Simulation summary

With r2SCAN, we obtain for the Ba2IrO6(110) surface [Fm-3m] an electron work function of 5.47 eV.

Calculations on the (103) surface of Pd3Pb3Bi4 [Fmmm] with r²SCAN+rVV10 yield an electron work function of 4.03 eV.

Calculations on the BaLa5Sb6(10-1) surface [C2/m] with r2SCAN yield an electron work function of 4.27 eV.

With r2SCAN, we obtain for the Ta4N5(130) surface [I4/m] an electron work function of 3.14 eV.

With r2SCAN, we obtain for the RaRhAl4(212) surface [P4/nbm] an electron work function of 3.08 eV.

With r2SCAN, we obtain for the Ti3Au4N2(0001) surface [P-3m1] an electron work function of 4.88 eV.

With r2SCAN, we obtain for the alpha-PdSn2(112) surface an electron work function of 4.36 eV.

With r2SCAN, we obtain for the (102) surface of HfZrAgH3 [P4/nmm] an electron work function of 4.01 eV.

With r2SCAN, we obtain for the NbPt(001) surface [Pmma] an electron work function of 4.99 eV.

With r²SCAN+rVV10, we obtain for the Lu2Pd(105) surface [I4/mmm] an electron work function of 3.38 eV.

With r2SCAN, we obtain for the body-centered cubic molybdenum(100) surface an electron work function of 3.06 eV. Measurements on it find a work function of 4.3 eV (bcc, (100) face, field emission).

With r2SCAN, we obtain for the (11-20) surface of Pt2Bi3 [R-3] an electron work function of 4.09 eV.